Computed values

[DFT-PBEsol] cubic PuGe3 (space group Pm-3m, no. 221) (remark: not the ground state): K0 = 93 GPa